Formula; Symmetry; System; Theory; Remark; Result
substitutional N on an O site with added H near the amorphous HfO2/amorphous In2O3 interface; -; 2.3 Å deep in a-In2O3, measured from interface 1; TASK; "one site in one model; a metastable level in HSE06; the glass itself may hold the carrier; the passivant doesn't stay bonded at the defect; includes a wider rearrangement of the stack; its depth differs with its charge; the same calculation in HSE06 missed its lab check"; "transition level above valence band of amorphous In2O3 (+6/+5) 1.51 eV; transition level above valence band of amorphous In2O3 (+5/+4) 1.30 eV; transition level above valence band of amorphous In2O3 (+2/+1) 1.09 eV"
polar orthorhombic (Pca21) Hf0.5Zr0.5O2 with Er on 6.25% of the cation sites and compensating vacancies on 1.56% of the O sites; -; (111) film at 0% biaxial strain, one quasi-random Hf15Zr15Er2O63 cell, uniform polarization reversal with oxygen crossing the cation planes, through Pbcm; DFT (PBEsol); not checked against measurements; "switching barrier 150.8 meV per formula unit; energy of the reversed state relative to the start, with the dopants left in place 3.1 meV per formula unit; spontaneous polarization (half the charge switched along c) 66.3 μC/cm²"
a Ge dangling bond (backed by two Ge and one O) near the interface of HfO2 on Ge(001); -; 0.4 Å into the Ge from interface 2, the lower (001) face of Ge against HfO2, total charge 0, reaction: Ge-H + H2O → Ge-OH + H2; HSE06 hybrid DFT; "one path at one site in one model; an end point may not be fully relaxed; may include a change elsewhere in the stack; the path dips below its start; not checked against measurements"; reaction energy (final less initial state) -0.09 eV
W2C (tungsten hemicarbide); #162; Ge diffusing interstitially; PBEsol on r2SCAN geometries; not checked against measurements; "migration barrier (within the (001) plane) 0.94 eV; migration barrier (in all three dimensions) 2.54 eV; solution energy at the highest saddle (against bulk Ge) 5.92 eV"
reaction Al(Me-amd)(CH3)* → Al(Me-amd)* + CH3* on Al-terminated Ni2Al3(10-11); -; Me-amd: N,N'-dimethylacetamidinate; rev-vdW-DF2; the saddle has no imaginary mode on a rigid slab; "Al-C distance in the transition state (breaking bond) 3.09 Å; net Bader charge on the adsorbate in the transition state -2.60 e; zero-point correction to the forward barrier -0.03 eV"
transition state for O penetration into the Pt(111) surface; -; 14.8×10¹⁴ O atoms/cm² adlayer (7 per cell), weakest-bound atom, others on the surface, between most stable sites at ≤ 2.15 Å and 2.15–4.3 Å depth; rev-vdW-DF2; the saddle leads to a state with a displaced host atom; "largest displacement of a host atom (in the cell, from all its O atoms together) 1.86 Å; strain energy of the host lattice (in the cell, from all its O atoms together) 5.49 eV"
a shorted capacitor of wurtzite Al0.86B0.14N (0001) between N-ended WN(0001) electrodes; -; 8 cation planes thick, ordered alloy with zigzag chains of the rarer cation, NiAs-type WN strained to fit the film, abrupt single-domain model; PBEsol on r2SCAN+rVV10 geometries; "not checked against measurements; the electrode is strained by up to 5.5%; an electrode reconstructed"; out-of-plane electric field in the film (negative if it opposes the polarization) 2.6 MV/cm
α-cristobalite SiO2(101) slab bearing 4.9 single silanols (≡Si-OH) per square nanometer of surface; -; "band of the rock of CH3 bonded to C (mixed with the rock of CH2 bonded to C and Ru; the higher in wavenumber of 2 such; one mode per cell) at the reacting site after the step O-H* + Ru(EtCp)(dmpd) → O-Ru(dmpd)* + EtCpH (dmpd = 2,4-dimethylpentadienyl), 1.6 nm² supercell"; DFT (PBEsol); "not checked against measurements; the product may have lower forms"; infrared intensity (per cell, field normal to the surface) 2.0 km/mol
polar orthorhombic (Pca21) ZrO2; -; clamped to the polar phase's (011) plane at +3% biaxial strain, in its own lowest orientation; DFT-LDA; not checked against measurements; energy relative to the polar Pca21 film 0.0 meV per formula unit
aqueous oxidation of the Si-H bond of Si(OSiH3)(SiH3)2-H (a cluster model of silicon's native oxide) by H2O2 with F⁻; -; 3 extra waters included explicitly, relative to the preassociated etchant at 1 M, multistep oxidation path; PBE0-D3(BJ)/SMD//B3LYP-D4; this method missed its lab check; "Gibbs energy of the reactant complex relative to the separated reactants (25 °C) 29.1 kJ/mol; Gibbs energy of the first transition state relative to the separated reactants (Si-O forms and 2 H transfers, 25 °C) 53.2 kJ/mol; Gibbs energy of the intermediate relative to the separated reactants (adduct, 25 °C) 46.7 kJ/mol; Gibbs energy of the second transition state relative to the separated reactants (H-O forms, Si-H breaks, O-O breaks and H transfer, 25 °C) 83.1 kJ/mol; Gibbs energy of the product complex relative to the separated reactants (25 °C) -412.6 kJ/mol"
extra O atom at an interstitial site near the amorphous ZrO2/amorphous SiO2 interface; -; z = 0.8 Å into a-ZrO2 (z = 0 at interface 1), nearest bonded atoms 2 O at q = +2 and 3 Zr at q = -2, εF = ε_VBM of a-ZrO2, μ set by molecular O2; HISS; "one site in one model; not converged with the cell's size; its depth differs with its charge; not checked against measurements"; "formation energy (charge +2) -2.58 eV; formation energy (charge -1) 3.89 eV"
bare Ir(111); -; band of the C-H stretch of CH bonded to two C, Ir and Ru (one mode per cell) at the reacting site after the step Ru(EtCp)2 → C14H17Ru* + H* (Ru(EtCp)2 dissociates at a C-H bond of an ethyl's CH3), 1.0 nm² cell; rev-vdW-DF2; "such values missed their lab check in r2SCAN+rVV10; the product may have lower forms"; harmonic wavenumber 2521 cm-1
ZrC (zirconium(IV) carbide); #225; F diffusing interstitially, F substitutional on a C site by kick-out in the ground state, highest saddle of 3D migration, F coordinated by 1 C; r2SCAN meta-GGA; rough, from a coarse k-mesh; relaxation volume 12.6 Å³
metathesis reaction Sn(CH3)2Cl2 + Al(CH3)3 → Sn(CH3)3Cl + Al(CH3)2Cl in the gas phase; -; -; transition-state theory with Eckart tunneling on ωB97M-V//ωB97X-D3(BJ); "not checked against measurements; overstated, as the saddle lies below the reactants"; "log10 of the reaction probability per collision (100 °C, high-pressure limit) -7.5; log10 of the reaction probability per collision (200 °C, high-pressure limit) -7.2; log10 of the reaction probability per collision (300 °C, high-pressure limit) -6.9; log10 of the reaction probability per collision (400 °C, high-pressure limit) -6.7"
CH2-bridged OSG (SiCOH) with CH2 at 25% of the bridging sites (modeled as Si32C16O48H32); -; reaction Si-C + CH3OH → Si-OCH3 + H-C of one molecule with one Si-C bond, pre-reaction complex at one representative 1.86 Å Si–C bond, attacked Si coordinated by 2 O and 2 C, leaving C by 2 H and 2 Si at 108°, 110° and 118° to that bond; r2SCAN+rVV10; the glass is a bond-switching model; "distance from the attacked Si to the leaving C 1.85 Å; distance from the attacked Si to the molecule's O 4.40 Å; distance from the molecule's O to the transferred H 0.97 Å; distance from the leaving C to the transferred H 4.04 Å"
In-Ga-Zn oxide (amorphous, 3:2:1 metal atomic ratio); -; "O atom (bonded to 3 In; 3.19 Å from the defect) at interstitial H (charge +1; as a hydroxyl; nearest metals Ga at 2.5 Å, In at 2.6 Å, Ga at 2.6 Å, In at 2.7 Å and In at 2.8 Å)"; LAK on r2SCAN geometries; "such values missed their lab check; a learned potential made the glass"; quadrupole coupling C_Q of ¹⁷O 4.58 MHz
bare Mo(110) surface; -; "band of the in-plane vibration of H bonded to three Mo (mixed with the up-and-down vibration of H bonded to three Mo; the lower in wavenumber of 2 such; one mode per cell) at the reacting site after the step Et* → CH2=CH2* + H* (earlier: Et is adsorbed alone), 1.1 nm² supercell"; DFT (PBEsol); "such values missed their lab check in r2SCAN+rVV10; the product may have lower forms"; harmonic wavenumber 839 cm-1
amorphous In-Ga oxide (In:Ga = 1:5); -; "O atom (bonded to 1 In and 2 Ga; 3.97 Å from the defect) at interstitial H (charge -1; as H on metal; nearest metals Ga at 1.7 Å, In at 1.8 Å, Ga at 2.3 Å, In at 2.8 Å and Ga at 3.6 Å)"; HSE06 on r2SCAN geometries; "such values missed their lab check; a learned potential made the glass; usually not the lowest form at this charge"; quadrupole coupling C_Q of ¹⁷O 6.01 MHz
bond cleavage in SiHCl3* yielding SiCl3* and H* on the Co/Si-terminated (100) facet of CoSi decorated with Si adatoms at 13.7 nm⁻²; -; 1.17 nm² surface supercell; rev-vdW-DF2; -; "Si-H distance in the transition state (breaking bond) 1.78 Å; magnitude of the transition state's imaginary frequency (rigid slab) 356 cm-1; net Bader charge on the adsorbate in the transition state -0.55 e; zero-point correction to the forward barrier -0.13 eV"
Pd2Si (dipalladium silicide); #189; Be diffusing interstitially; r2SCAN meta-GGA; -; "Bader charge of Be (at the transition state) 1.57 e; magnetic moment of Be (at the transition state) 0 μB; relaxation volume (at the transition state) 13.7 Å³; shortest Be-Pd distance (at the transition state) 2.09 Å; shortest Be-Si distance (at the transition state) 2.17 Å"
C2H4 on bare beta-Si3N4(0001); -; adsorbed as the whole molecule, 0.67 per square nanometre; r2SCAN+rVV10; the surface is metastable, as it has a lower form; "shortest bond from adsorbate C to surface Si 1.89 Å; shortest bond from adsorbate C to surface N 1.50 Å; largest change in C-C bond length on adsorption 0.207 Å; largest change in C-H bond length on adsorption 0.012 Å"
Ta; P42/mnm; interstitial H, most stable site, H taken from H2 gas; RPBE on rescaled r2SCAN geometries; -; "solution energy (without zero-point energy) -0.43 eV; solution energy (with zero-point energy from r2SCAN) -0.33 eV"
GaN (gallium mononitride); -; Fe_Ga-Sn_Ga complex, charge 0, spin 2, about Cs symmetry, nucleus: Ga with 4 N at 1.92 to 1.96 Å, 3.08 Å from the atom with the most spin, mean of 2 alike; HSE06 hybrid DFT; the isotropic part lacks core polarization; "isotropic ⁶⁹Ga hyperfine coupling a 7.23 MHz; axial ⁶⁹Ga hyperfine coupling b (A∥ = a + 2b) 0.69 MHz"
diamond (carbon); -; Se_C center, defect charge +1, spin moment 1 μB, phonon-electron scattering not included; HSE06 (partly with r2SCAN force constants) + T-matrix and Boltzmann transport; "the same calculation in r2SCAN missed its lab check on dopants that give free carriers; leaves out scattering by the defect's spin or reorientation; from a small supercell, whose images affect the defect strongly"; "threshold defect concentration (lowering the lattice thermal conductivity at 300 K by 10%) 6.2e+17 cm⁻³; threshold defect concentration (lowering the lattice thermal conductivity at 300 K by 50%) 9.8e+18 cm⁻³"